At the r2SCAN+D3(BJ) level, a 2D slab of W₂SSe₃ [#12] (number of layers: 2) shows a mean electron effective mass of 0.42 electron masses.
At the PBEsol level, BiNbO₄ [#31] shows a mean electron effective mass of 1.04 electron masses.
According to r2SCAN, demicheleite-(I) (BiSI) [Pnma] has a mean electron effective mass of 0.38 electron masses.
According to PBE, Cs₂InAlBr₂Cl₄ [#139] has a mean electron effective mass of 0.42 electron masses.
At the PBEsol level, KLaTi2O6 [I-42m] shows a mean electron effective mass of 1.03 electron masses.
At the LDA level, LiNbO₃ [#12] shows a mean electron effective mass of 1.21 electron masses.
According to GFN1-xTB (tight binding), HfGeSi4N8 [Pm] (remark: doubtful) has a mean electron effective mass of 7.44 electron masses.
At the PBEsol level, InAl₃AsPSb₂ [#8] shows a mean electron effective mass of 0.28 electron masses.
At the PBE level, Li₂PtH₄ [#139] shows a mean electron effective mass of 0.37 electron masses.
At the r2SCAN level, a 2D slab of Ge₄SSeTe₂ [#6] (1-layer slab) (remark: doubtful) shows a mean electron effective mass of 0.27 electron masses.
At the PBEsol level, MgCdZn2O4 [P3m1] shows a mean electron effective mass of 0.15 electron masses.
At the PBE level, In2Al8P5As5 [Cm] shows a mean electron effective mass of 0.35 electron masses.
At the PBE level, Mg2H4MoWO10 [P1] (remark: doubtful) shows a mean electron effective mass of 5.02 electron masses.
At the r2SCAN+rVV10 level, BaPbCaWO₆ [#82] shows a mean electron effective mass of 0.88 electron masses.
At the rSCAN level, AlCl₃ [#12] shows a mean electron effective mass of 0.97 electron masses.
At the PBE+D3 level, AlP3O9 [Cc] shows a mean electron effective mass of 0.80 electron masses.